Computed values

## wurtzite AlN, Be-Zn pair (Be_Al–Zn_Al), lowest-energy configuration for each charge state
DD-r2SCAN results
remark: the pair may not be bound; not checked against measurements
lowest principal value of the elastic dipole (positive if it expands the crystal) (charge -2, Fermi level at the valence band top): -10.6 eV
middle principal value of the elastic dipole (positive if it expands the crystal) (charge -2, Fermi level at the valence band top): 8.1 eV
highest principal value of the elastic dipole (positive if it expands the crystal) (charge -2, Fermi level at the valence band top): 8.4 eV

## cubic O3Y2, Hf-O pair (Hf_Y–O_i), lowest-energy configuration for each charge state
DFT (r2SCAN) results
remark: not checked against measurements
lowest principal value of the elastic dipole (positive if it expands the crystal) (charge +1, Fermi level at the valence band top): -6.6 eV
middle principal value of the elastic dipole (positive if it expands the crystal) (charge +1, Fermi level at the valence band top): 0.6 eV
highest principal value of the elastic dipole (positive if it expands the crystal) (charge +1, Fermi level at the valence band top): 5.0 eV

## alpha-Al2O3 (R-3c), C on Al's site next to Mg on Al's site, in its lowest form at each charge
hybrid DFT (HSE06) results
remark: the supercell may bias an open shell's anisotropy; not checked against measurements
lowest principal value of the elastic dipole (positive if it expands the crystal) (charge +1, Fermi level at the valence band top): 2.0 eV
middle principal value of the elastic dipole (positive if it expands the crystal) (charge +1, Fermi level at the valence band top): 5.9 eV
highest principal value of the elastic dipole (positive if it expands the crystal) (charge +1, Fermi level at the valence band top): 23.8 eV

## HfO2 (#29), Mg-Y pair (Mg_Hf–Y_Hf), lowest-energy configuration for each charge state
DD-r2SCAN results
remark: the pair may not be bound; not checked against measurements
lowest principal value of the elastic dipole (positive if it expands the crystal) (charge -3, Fermi level at the valence band top): 9.2 eV
middle principal value of the elastic dipole (positive if it expands the crystal) (charge -3, Fermi level at the valence band top): 18.0 eV
highest principal value of the elastic dipole (positive if it expands the crystal) (charge -3, Fermi level at the valence band top): 20.6 eV

## zinc-blende GaAs (F-43m), Ru on Ga's site, in its lowest form at each charge
hybrid DFT (HSE06) results
remark: the spin is unsure
lowest principal value of the elastic dipole (positive if it expands the crystal) (charge -1, Fermi level at the valence band top): -5.2 eV
middle principal value of the elastic dipole (positive if it expands the crystal) (charge -1, Fermi level at the valence band top): 1.4 eV
highest principal value of the elastic dipole (positive if it expands the crystal) (charge -1, Fermi level at the valence band top): 1.4 eV

## alpha-quartz GeO2, Cu interstitial defect, lowest-energy state along the hop path
DFT (r2SCAN) results
remark: a rival form or path lies close; the supercell may bias an open shell's anisotropy; not checked against measurements
lowest principal value of the elastic dipole (positive if it expands the crystal) (charge +2, Fermi level at the valence band top): -1.3 eV
middle principal value of the elastic dipole (positive if it expands the crystal) (charge +2, Fermi level at the valence band top): 0.1 eV
highest principal value of the elastic dipole (positive if it expands the crystal) (charge +2, Fermi level at the valence band top): 4.6 eV

## 4H-CSi, N-Ti pair (N_C–Ti_Si), lowest-energy configuration for each charge state
hybrid DFT (HSE06) results
remark: not checked against measurements
lowest principal value of the elastic dipole (positive if it expands the crystal) (charge +1, Fermi level at the valence band top): -4.5 eV
middle principal value of the elastic dipole (positive if it expands the crystal) (charge +1, Fermi level at the valence band top): 4.1 eV
highest principal value of the elastic dipole (positive if it expands the crystal) (charge +1, Fermi level at the valence band top): 9.9 eV

## alpha-quartz O2Si (#154), Sn-Zr pair (Sn_Si–Zr_Si), lowest-energy configuration for each charge state
hybrid DFT (HSE06) results
remark: the supercell may bias an open shell's anisotropy; not checked against measurements
lowest principal value of the elastic dipole (positive if it expands the crystal) (charge +1, Fermi level at the valence band top): -5.5 eV
middle principal value of the elastic dipole (positive if it expands the crystal) (charge +1, Fermi level at the valence band top): 1.2 eV
highest principal value of the elastic dipole (positive if it expands the crystal) (charge +1, Fermi level at the valence band top): 11.2 eV

## ZrSiO4 (I41/amd), F on O's site next to La on Zr's site, in its lowest form at each charge
HSEsol results
remark: the supercell may bias an open shell's anisotropy; not checked against measurements
lowest principal value of the elastic dipole (positive if it expands the crystal) (charge +1, Fermi level at the valence band top): 20.7 eV
middle principal value of the elastic dipole (positive if it expands the crystal) (charge +1, Fermi level at the valence band top): 26.4 eV
highest principal value of the elastic dipole (positive if it expands the crystal) (charge +1, Fermi level at the valence band top): 32.5 eV

## HfO4Zr (#7), N-W pair (N_O–W_Hf), chemically ordered alloy, most stable configuration at every charge state
DD-r2SCAN results
remark: the supercell may bias an open shell's anisotropy; not checked against measurements
lowest principal value of the elastic dipole (positive if it expands the crystal) (charge -1, Fermi level at the valence band top): -2.9 eV
middle principal value of the elastic dipole (positive if it expands the crystal) (charge -1, Fermi level at the valence band top): 2.3 eV
highest principal value of the elastic dipole (positive if it expands the crystal) (charge -1, Fermi level at the valence band top): 3.0 eV

## wurtzite GaN (P63mc), Be on Ga's site next to a vacancy of N, in its lowest form at each charge
DFT (r2SCAN) results
remark: not checked against measurements
lowest principal value of the elastic dipole (positive if it expands the crystal) (charge +2, Fermi level at the valence band top): -1.8 eV
middle principal value of the elastic dipole (positive if it expands the crystal) (charge +2, Fermi level at the valence band top): 5.2 eV
highest principal value of the elastic dipole (positive if it expands the crystal) (charge +2, Fermi level at the valence band top): 9.3 eV

## bixbyite In2O3 (#206), Ga-Ga pair (Ga_In–Ga_In), lowest-energy configuration for each charge state
DD-r2SCAN results
remark: the supercell may bias an open shell's anisotropy; not checked against measurements
lowest principal value of the elastic dipole (positive if it expands the crystal) (charge +1, Fermi level at the valence band top): -17.7 eV
middle principal value of the elastic dipole (positive if it expands the crystal) (charge +1, Fermi level at the valence band top): -15.2 eV
highest principal value of the elastic dipole (positive if it expands the crystal) (charge +1, Fermi level at the valence band top): -13.9 eV

## cubic BAs (F-43m), Si on B's site next to a vacancy of B, in its lowest form at each charge
DFT (r2SCAN) results
remark: the spin is unsure; not checked against measurements
lowest principal value of the elastic dipole (positive if it expands the crystal) (charge 0): 6.6 eV
middle principal value of the elastic dipole (positive if it expands the crystal) (charge 0): 7.8 eV
highest principal value of the elastic dipole (positive if it expands the crystal) (charge 0): 16.0 eV

## diamond cubic Si, Ga-Pt pair (Ga_Si–Pt_Si), lowest-energy configuration for each charge state
DD-r2SCAN results
lowest principal value of the elastic dipole (positive if it expands the crystal) (charge +1, Fermi level at the valence band top): 0.0 eV
middle principal value of the elastic dipole (positive if it expands the crystal) (charge +1, Fermi level at the valence band top): 1.5 eV
highest principal value of the elastic dipole (positive if it expands the crystal) (charge +1, Fermi level at the valence band top): 1.5 eV

## Ge-I, Bi-In pair (Bi_Ge–In_Ge), lowest-energy configuration for each charge state
hybrid DFT (HSE06) results
lowest principal value of the elastic dipole (positive if it expands the crystal) (charge 0): 11.1 eV
middle principal value of the elastic dipole (positive if it expands the crystal) (charge 0): 12.3 eV
highest principal value of the elastic dipole (positive if it expands the crystal) (charge 0): 12.3 eV

## baddeleyite (O2Zr), C-Ti pair (C_O–Ti_Zr), lowest-energy configuration for each charge state
hybrid DFT (HSE06) results
remark: not checked against measurements
lowest principal value of the elastic dipole (positive if it expands the crystal) (charge +4, Fermi level at the valence band top): 2.2 eV
middle principal value of the elastic dipole (positive if it expands the crystal) (charge +4, Fermi level at the valence band top): 17.6 eV
highest principal value of the elastic dipole (positive if it expands the crystal) (charge +4, Fermi level at the valence band top): 20.1 eV